Ba2MnCl6 (P21/c) by r²SCAN+U+rVV10 → EFG Vzz (Ba) 3.73 ×10²¹ V/m², asymmetry parameter η of the Ba EFG tensor 0.83, Ba quadrupolar coupling constant CQ (absolute value) 21.3 MHz, highest Ba NQR frequency 11.8 MHz, EFG Vzz (Mn) 2.28 ×10²¹ V/m², asymmetry parameter η of the Mn EFG tensor 0.78
cubic GdNiSb by r2SCAN → formation enthalpy -0.9 eV per atom
rhombohedral La8IrPt3Te4 (R-3m, #166) by r²SCAN+rVV10 → density of states at the Fermi level with spin-orbit coupling 0.58 per eV per atom
cubic MnCo7 (Fm-3m, #225) by r2SCAN → minimum Co–Co interatomic distance 2.51 Å, nearest-neighbour bond length d(Mn–Co) 2.51 Å
V4Cr3Ga (P4/mmm) by r2SCAN → logarithmic volume derivative of the magnetic moment 8.71, K 99.4 GPa
hexagonal ZrIrSn (P-62c, #190) by r2SCAN → Zr 4d orbital occupancy per atom 3.0, centre of gravity of the occupied Zr 4d states with respect to the Fermi energy -2.67 eV, Ir 5d orbital occupancy per atom 8.1, centre of gravity of the occupied Ir 5d states with respect to the Fermi energy -3.09 eV, Sn 5s orbital occupancy per atom 1.3, centre of gravity of the occupied Sn 5s states with respect to the Fermi energy -8.51 eV
BaAgScSe3 (Cmcm) by r²SCAN+rVV10 → nearest-neighbour bond length d(Ag–Se) 2.57 Å, nearest-neighbour bond length d(Sc–Se) 2.81 Å, nearest-neighbour bond length d(Ba–Se) 3.21 Å
orthorhombic YbIn2Se4 (Cccm, #66) by HSE06 → computed Eg^dir 1.44 eV, computed electronic band gap Eg with SOC included 0.89 eV, computed spin-orbit-corrected direct band-gap energy 0.89 eV
Tl8HgS4 (R-3m) by r²SCAN+rVV10 → total solar absorptance of an opaque surface 62 %, visible transmittance T_vis at a film thickness of 10 nm 36 %, width of the hyperbolic frequency range 0.00 eV, average interband contribution to Im(ε) in the 800–2500 nm range 4.0
trigonal MgTiPd2Ga2 (P-3m1, #164) by r2SCAN → shear elastic modulus 39.2 GPa, modulus of elasticity in tension 105 GPa, negative ratio of transverse to axial strain 0.33, crystal density 7.38 g cm⁻³, K 95.3 GPa, universal elastic anisotropy index 1.3
trigonal Ba3LaHf2O9 (P-3m1, #164) by r2SCAN → plasma frequency ωp 1.16 eV, rms Fermi velocity ⟨v_F²⟩^(1/2) 1.14 ×10⁵ m/s, ρ·λ 47.0 ×10⁻¹⁶ Ω m², min. plasma freq. 1.04 eV, largest intraband plasma frequency 1.36 eV, ρ0λ along the best axis 35.3 ×10⁻¹⁶ Ω m²
tetragonal Fe15GaAl4 (P4/mmm, #123) by r2SCAN → Al 3p orbital occupancy per atom 2.6, centre of gravity of the occupied Al 3p states with respect to the Fermi energy -3.95 eV
orthorhombic RaMnF5 (P2_12_12_1, #19) by r²SCAN+U → m(Mn) 3.28 Bohr magnetons
tetragonal CuFeCrSe4 (P4_122, #91) by r2SCAN → Cu 3d orbital occupancy per atom 9.7, centre of gravity of the occupied Cu 3d states with respect to the Fermi energy -2.58 eV, Fe 3d orbital occupancy per atom 6.5, centre of gravity of the occupied Fe 3d states with respect to the Fermi energy -3.15 eV, Cr 3d orbital occupancy per atom 4.8, centre of gravity of the occupied Cr 3d states with respect to the Fermi energy -2.49 eV
monoclinic Sc4SeS4 (C2/m, #12) by r2SCAN → plasma frequency ωp 3.40 eV, rms Fermi velocity ⟨v_F²⟩^(1/2) 4.54 ×10⁵ m/s, ρ·λ 20.2 ×10⁻¹⁶ Ω m², min. plasma freq. 3.04 eV, largest intraband plasma frequency 3.82 eV, ρ0λ along the best axis 15.9 ×10⁻¹⁶ Ω m²
Ru5ZnAl6 (Immm) by r2SCAN → maximum ρλ over the transport axes 27.2 ×10⁻¹⁶ Ω m²
MgAg2Ga3 (Cmmm) by r2SCAN → Bader partial charge averaged over Mg sites 1.58 e, Bader partial charge averaged over Ag sites -0.51 e, Bader partial charge averaged over Ga sites -0.19 e
orthorhombic Sc5Nb (Cmmm, #65) by r2SCAN → bulk elastic modulus 64 GPa
monoclinic AuPa(PO4)2 (C2/m, #12) by r2SCAN → Au 5d orbital occupancy per atom 9.5, occupied Au 5d band center relative to the valence band maximum -0.95 eV, Pa 6d orbital occupancy per atom 1.6, occupied Pa 6d band center relative to the valence band maximum -5.41 eV, Pa 5f orbital occupancy per atom 1.4, occupied Pa 5f band center relative to the valence band maximum -4.04 eV
trigonal NaTlNpCl6 (P-31c, #163) by r²SCAN+rVV10 → Nv at room temperature 6.1e+20 cm^-3, energy separation to the next valence band of the same spin 0.00 eV, absolute energy difference between the majority- and minority-spin VBMs 0.24 eV
tetragonal UPt2Ge2 (P4/nmm, #129) by r2SCAN → formation enthalpy -0.8 eV per atom
rhombohedral UOICl (R3m, #160) by r²SCAN+rVV10 → computed bandgap 0.5 eV
tetragonal PuSbSe (P4/nmm, #129) by r²SCAN+rVV10 → formation enthalpy -1.4 eV per atom
Ca7Au3 (P63mc) by r2SCAN → Bader partial charge averaged over Ca sites 1.10 e, Bader partial charge averaged over Au sites -2.58 e